Calculated properties

HISS+SOC predicts that a (110)-oriented Ga3As2Sb surface [Cmc21] (12.1 Å film) has an ionization energy of 5.3 eV.

SOGGA gives a (11-20)-oriented CsYCdBr6 surface [P312] (14.3 Å film) an ionization energy of 6.7 eV.

r2SCAN predicts that a (100)-oriented MgPb2Sn2Se5 surface [Imm2] (8.3 Å film) has an ionization energy of 4.6 eV.

GAM gives a (100)-oriented Hg3ZnSe4 surface [I-42m] (6.0 Å film) an ionization energy of 5.7 eV.

PBEsol gives the (100) surface of Sr2MnTeO6 [I4/m] (11.2 Å film) (remark: not the ground state) an ionization energy of 4.7 eV.

HSE06 gives a (11-20)-oriented Y2ScAlO6 surface [R-3] (8.2 Å film) an ionization energy of 7.0 eV.

PBEsol gives a (100)-oriented InGaSSe surface [Pmn21] (11.7 Å film) an ionization energy of 5.8 eV.

TASK gives a freestanding sheet of MgPbBr4 [P2/m] (1 layer) an ionization energy of 7.1 eV.

LDA gives a (110)-oriented Pb5SnS6 surface [P2/m] (7.2 Å film) an ionization energy of 5.2 eV.

HISS gives a (110)-oriented Pb4SnSeTe4 surface [I4mm] (12.7 Å film) an ionization energy of 4.7 eV.

r2SCAN gives a freestanding sheet of NiSe2 an ionization energy of 5.2 eV.

r2SCAN predicts that a (010)-oriented Fe2Nb2O7 surface [C2/m] (12.1 Å film) has an ionization energy of 4.7 eV.

r2SCAN+rVV10 gives a (11-20)-oriented CdHg2Zn2Se5 surface [R3m] (8.4 Å film) an ionization energy of 5.8 eV.

HSEsol predicts that a freestanding sheet of LaHBr2 [P63/mmc] (2 layers) has an ionization energy of 7.8 eV.

HLE16 gives a (110) surface slab of SrSiAs2 (about 10 Å thick (on the ordered crystal's own axes)) an ionization energy of 5.2 eV.

HSE06 predicts that a freestanding sheet of ZrP2O6F2 has an ionization energy of 9.2 eV.